| Crystal | Case | Functional | Remark | Result |
|---|---|---|---|---|
| non-crystalline SiO2 with 4.1 surface OH groups per square nanometer | reaction [C4H7O2]* + Ru(tmm)(CO)3 → [C4H7O2]Ru(tmm)(CO)2* + CO (Ru(tmm)(CO)3 = tricarbonyl(trimethylenemethane)ruthenium) at a full inhibitor layer of butanoic acid (bound by nPrCOOH + OH* → C4H7O2* + H2O; 3.4 per nm²), supercell area 1.45 nm², p_gas = 10 Pa | transition-state theory on optB88-vdW//r2SCAN+rVV10 | not checked against measurements; an unconfirmed saddle; one patch of a glass that a learned potential made; the slab has a lower form; with estimated vibrations | log10 of the site-normalized net reaction rate in s⁻¹ at 150 °C, with competing channels neglected -14.0; log10 of the site-normalized net reaction rate in s⁻¹ at 250 °C, with competing channels neglected -11.7; log10 of the site-normalized net reaction rate in s⁻¹ at 350 °C, with competing channels neglected -10.0 |
| bare Ru(0001) surface | reaction HfCp(NMe2)3 → Hf(C5H5)(NMe2)2* + NMe2* (HfCp(NMe2)3 = (cyclopentadienyl)tris(dimethylamido)hafnium), supercell area 1.01 nm², p_gas = 10 Pa | transition-state theory on r2SCAN+rVV10 | this method missed its lab check on sticking probabilities; crowded by its periodic images; the product can fall back, so it assumes a further step that takes 1 s; with estimated vibrations | log10 of the site-normalized net reaction rate in s⁻¹ at 150 °C, with competing channels neglected -7.2; log10 of the site-normalized net reaction rate in s⁻¹ at 250 °C, with competing channels neglected -5.9; log10 of the site-normalized net reaction rate in s⁻¹ at 350 °C, with competing channels neglected -5.0; log10 of the site-normalized net reaction rate in s⁻¹ at 450 °C, with competing channels neglected -4.4 |